Within DFT (PBE), monoclinic Fe2PtNi (space group No. 10) is found to have a net spin moment of 1.62 μB/atom.
Within HSE06@PBE, a sheet of SnAsSe (on the lattice of GeAsSe) is found to have a calculated lowest direct bandgap of 2.337 eV.